Q: What does r2SCAN+rVV10 give for monoclinic Br1 Cl4 La4 N1 (C2/m)?
A: The N_5d(E_F) of La in states/(eV·La atom) is 0.16, the N_4f(E_F) of La in states/(eV·La atom) is 0.022, the N_2p(E_F) of N in states/(eV·N atom) is 0.004, the N_4p(E_F) of Br in states/(eV·Br atom) is 0.007 and the N_3p(E_F) of Cl in states/(eV·Cl atom) is 0.004.

Task: estimate the r2SCAN+rVV10 result for monoclinic Li1 Pa1 Te4 Tl2 (P2/m).
Answer: DOS effective mass m_d* of the conduction band 7.2 m_e, conduction band effective density of states N_c at 300 K 4.8e+20 cm⁻³, energy difference between the first and second conduction bands 0.06 eV, m_h* 0.74 m_e, hole DOS mass m_dh 0.91 m_e and effective density of states in the valence band at 300 K 2.2e+19 cm⁻³

Q: What does r2SCAN give for orthorhombic Ag6 Mg5 Sc1 (Immm)?
A: The N_3d(E_F) of Sc in states/(eV·Sc atom) is 1.44 and the N_4d(E_F) of Ag in states/(eV·Ag atom) is 0.037.

Task: estimate the r2SCAN+rVV10 result for C4H6Cl2N2OV (P-1).
Answer: magnetic moment on the vanadium atom 0.66 μ_B and magnetic moment on the oxygen atom -0.12 μ_B

Q: What does r2SCAN give for Hf4InN (P2/m)?
A: The reflectivity at 450 nm is 47 %, the reflectivity at 550 nm is 51 %, the reflectivity at 633 nm is 53 % and the reflectivity at 650 nm is 53 %.

Task: estimate the r2SCAN result for tetragonal Fe1 Rh3 Ti8 (P4/mmm) (remark: metallic, and in good metals electrons carry most of the heat).
Answer: B/G ratio 1.79, speed of sound (longitudinal) 5.98 km s⁻¹, v_t 3.38 km s⁻¹, v_m 3.76 km s⁻¹, Debye temperature 455 K and minimum lattice thermal conductivity 1.2 W/(m K)

Task: estimate the r2SCAN result for tetragonal Co4 Si10 Y5 (P4/mbm).
Answer: ρλ product along the least favorable axis 48.2 ×10⁻¹⁶ Ω m²

Q: What does r2SCAN give for tetragonal Ga2 Pd1 Pt9 (P4/mmm)?
A: The Pt–Ga nearest-neighbor distance is 2.71 Å, the first-neighbor distance r(Pt–Pt) is 2.75 Å and the Pd–Pt nearest-neighbor distance is 2.78 Å.

Task: estimate the r2SCAN+rVV10 result for monoclinic C10H18P2Pb (C2/c).
Answer: average Bader volume per Pb atom 32.6 Å³, average Bader volume per C atom 9.4 Å³, average Bader volume per P atom 22.8 Å³ and average Bader volume per H atom 6.9 Å³

Task: estimate the HSE06 result for Ba3CaNp2O9 (C2/m).
Answer: theoretical bandgap 3.02 eV

Task: estimate the r2SCAN result for Mg2MnPt9 (P4/mmm).
Answer: relative change in magnetic moment per unit volumetric strain, (dM/M)/(dV/V) 0.41 and inverse volume compressibility 212 GPa

Q: What does r2SCAN give for monoclinic O8 Pb5 Te1 (P21/c)?
A: The effective hole mass 21° away from the [101] direction is 1.7 m_e, the effective hole mass 14° away from the [10−1] direction is 2.6 m_e and the effective mass of holes in the b direction is 6.4 m_e.

Q: What does r2SCAN give for NaLi5Br6 (C2/m)?
A: The DOS effective mass m_d* of the conduction band is 0.36 m_e, the conduction band effective density of states N_c at 300 K is 5.4e+18 cm⁻³, the energy difference between the first and second conduction bands is 0.75 eV, the m_h* is 1.7 m_e, the hole DOS mass m_dh is 7.4 m_e and the effective density of states in the valence band at 300 K is 5e+20 cm⁻³.

Q: What does r2SCAN give for monoclinic Rh1 Sc6 Zn3 (P21/m)?
A: The ħω_p is 1.68 eV, the square root of the mean-square Fermi velocity is 1.83 ×10⁵ m/s, the resistivity–mean free path product (ρλ) is 35.5 ×10⁻¹⁶ Ω m², the smallest intraband plasma frequency is 1.42 eV, the maximum Drude plasma frequency is 1.90 eV and the figure of merit ρλ along the optimal transport axis is 28.9 ×10⁻¹⁶ Ω m².

Task: estimate the r2SCAN result for Co3Ir (Pmm2) (remark: metallic, and in good metals electrons carry most of the heat).
Answer: carrier thermal conductivity LσT at 300 K calculated with PBEsol 43 W/(m K), B/G ratio 2.43, speed of sound (longitudinal) 5.22 km s⁻¹, v_t 2.69 km s⁻¹, v_m 3.01 km s⁻¹, Debye temperature 394 K and minimum lattice thermal conductivity 1.1 W/(m K)

Q: What does r2SCAN give for triclinic Al13 Pd2 (P-1)?
A: The bare intraband plasma frequency ħω_p is 6.65 eV, the lowest bare plasma energy over all polarisations is 5.95 eV, the lowest plasmon excitation energy is 16.30 eV, the plasmonic quality factor −ε_1/ε_2 at 633 nm is 0.98, the solar-weighted absorptance of an optically thick sample is 18 % and the visible light transmittance of a 10 nm film is 11 %.